RPBE on r2SCAN geometries gives a magnesium interstitial in iridium monosilicide in #62 (remark: not checked against measurements; it pushes an atom of Ir off its site) a heat of solution of Mg from bulk magnesium of 1.50 eV.

PBEsol on r2SCAN geometries gives a manganese substitutional on titanium in CNTi₂ in #141 (alloy with ordered site occupancies) (remark: not checked against measurements) a heat of solution of manganese (references: bulk Mn and bulk Ti) of 3.33 eV.

optB86b-vdW on r2SCAN geometries predicts that an osmium substitutional on zirconium in zirconium nitride in #225 (remark: not checked against measurements) has a heat of solution of osmium (references: bulk Os and bulk Zr) of 6.03 eV.

r2SCAN+rVV10 on r2SCAN geometries gives a-C:H (36% H) containing one added Rh atom (charge state -1, EF at midgap, averaged over the lowest-energy site of each cell) (remark: not checked against measurements; the glass is a bond-switching model; the glass settled further in some cells) an insertion energy relative to bulk Rh of 2.14 eV and a solution energy relative to an isolated Rh atom of -3.64 eV.

optB86b-vdW on r2SCAN geometries predicts that Zn on Mo's site in Mo3Al in Pm-3n (rich limits set by the pure elements or spontaneous vacancies, ignoring other compounds) (remark: not checked against measurements) has a solution energy of Zn under Mo-rich conditions, relative to bulk Zn of 1.62 eV and a solution energy of Zn under Al-rich conditions, relative to bulk Zn of 1.31 eV.

r²SCAN predicts that a hydrogen interstitial in molybdenum disilicide in #139 (energetically preferred site, H with 2 Si and 2 Mo neighbors, referenced to H₂ gas) (remark: not checked against measurements) has a heat of solution without zero-point correction of 1.23 eV and a heat of solution with zero-point correction of 1.31 eV.

r2SCAN on r2SCAN+rVV10 geometries predicts that one Kr atom in non-crystalline TiSi₂O₆ (site of lowest insertion energy in one supercell, nearest atom of the unperturbed glass 3.21 Å from its center, tightest contact Kr–O 3.25 Å) (remark: not checked against measurements; a learned potential made the glass) has an incorporation energy relative to the isolated gas species (negative if bound) of -0.04 eV.

r2SCAN+rVV10 on rescaled r2SCAN geometries gives a sulfur interstitial in rhodium silicide in #62 (minimum-energy S site, neighbors: 1 Si and 3 Rh, Si dislodged from host lattice sites, H₂S precursor giving off H₂) (remark: not checked against measurements) a heat of solution without zero-point correction of 3.75 eV and a solution energy including r2SCAN zero-point energy of 3.70 eV.

r²SCAN predicts that the bound N–vacancy pair, with the vacancy on the Ti site, in pentatitanium trisilicide in #193 (lowest of the inequivalent Ti sites, N coordinated by 5 Ti, vacancy formation included, N from NH₃ releasing H₂, removed Ti referenced to the pure element) (remark: not checked against measurements; a site further from the vacancy may bind it more) has a heat of solution without zero-point correction of 1.08 eV and a heat of solution with zero-point correction of 0.65 eV.

HSE06 on r2SCAN geometries gives an Zr atom inserted into amorphous Si₃N₄ (charge state +4, EF at midgap, averaged over the lowest-energy site of each cell) (remark: not checked against measurements; a learned potential made the glass; the guest binds to a flaw of the glass in some cells) a solution energy relative to an isolated Zr atom of -3.66 eV.

RPBE on r2SCAN geometries gives Nb on Zr's site in ZrSi2 in Cmcm (remark: not checked against measurements) a heat of solution of niobium (references: bulk Nb and bulk Zr) of 0.93 eV.

PBEsol on rescaled r2SCAN geometries gives a carbon interstitial in tantalum disilicide in #180 (lowest-energy site, C coordinated by 2 Si and 1 Ta, C referenced to diamond) (remark: not checked against measurements) a heat of solution without zero-point correction of 3.46 eV.

RPBE on rescaled r2SCAN geometries predicts that C trapped at a vacancy of Ti in RuTi in Pm-3m (C next to 4 Ru and 1 Ti, including the vacancy's formation, C taken from CH4 with release of H2, removed Ti referred to the pure element) (remark: not checked against measurements) has a heat of solution without zero-point correction of 5.91 eV and a solution energy including r2SCAN zero-point energy of 5.34 eV.

optB86b-vdW on r2SCAN geometries predicts that interstitial In in WN in Pm-3m (remark: not checked against measurements; it pushes an atom of W off its site) has a heat of solution of In from bulk indium of 4.25 eV.

PBEsol on r2SCAN geometries gives silver at a substitutional site in gold in #225 (remark: not checked against measurements) a heat of solution of Ag from bulk silver of -0.17 eV.

r2SCAN+rVV10 on rescaled r2SCAN geometries predicts that the bound Br–vacancy pair, with the vacancy on the N site, in tantalum nitride in #187 (Br coordination: 6 Ta + 8 N, incl. E_f of the N vacancy, μ_Br from Br₂(g), μ_N from elemental N) (remark: not checked against measurements) has a heat of solution without zero-point correction of 8.35 eV and a solution energy including r2SCAN zero-point energy of 8.40 eV.